Calculated properties

| crystal | case | functional | remark | result |
|---|---|---|---|---|
| thermal ALD of Pt on Pt(111) from Pt(CH2CHCH2)2, then HI, then H2 | doses: 10 Pa for 2 s then 100 Pa for 10 s then 100 Pa for 10 s, with 5 s purges | a mean-field microkinetic model on rev-vdW-DF2 (worse than guessing on published processes) | this model missed its lab check; the precursor already loosens a ligand as it lands; the model has no sink for the precursor's carbon, so any that stays limits growth; by-products leave only because the model's crowding weakens their binding; unlimited, CVD-like growth from an endless supply of gas, with solid C favoured | net Pt growth per cycle (100 °C) 62 atoms/nm²; net Pt growth per cycle (200 °C) 18000 atoms/nm²; net Pt growth per cycle (400 °C) 20 atoms/nm² |
| thermal ALD of PtSi on Si-terminated PtSi(011) (axes b < a < c) from Pt(CH3)2(cod), then SiH3CH3 | doses: 10 Pa for 2 s then 100 Pa for 10 s, with 5 s purges, cod: 1,5-cyclooctadiene | a mean-field microkinetic model on RPBE//rev-vdW-DF2 (worse than guessing on published processes) | this model missed its lab check; growth from the precursor alone may be false; the model has no sink for the precursor's carbon, so any that stays limits growth; saturation is unsure, as dense layers rebuild the surface; no growth of PtSi; that may be false, as this functional puts deposition too far uphill | net Pt growth per cycle (200 °C) 0.00 atoms/nm²; net Si growth per cycle (200 °C) 0.00 atoms/nm² |